1. dangling bond of Si3≡C• type near the SiO2/4H-SiC(1-100) interface, depth 0.4 Å in 4H-SiC, interface 1: HSE (remark: one site in one model; this method failed its lab check) fixed-geometry 0 → -1 level above the valence-band edge of 4H-SiC 2.38 eV, E_relax after vertical transition (0 → -1) 0.59 eV, fixed-geometry -1 → 0 level above the valence-band edge of 4H-SiC 1.18 eV, E_relax after vertical transition (-1 → 0) 0.60 eV, configuration coordinate displacement ΔQ for the 0/-1 transition 1.2 amu^½ Å